hexagonal molybdenum phosphide (MoP) (space group P-6m2), WC-type structure, in shear on (0001) along [1-100], other stresses relaxed | DFT-r2SCAN | min. Mo-P distance at max. stress (neighbors defined at zero strain) 2.31 angstrom | maximum Mo–P bond length at peak stress (bonds as defined in the unstrained crystal) 2.80 angstrom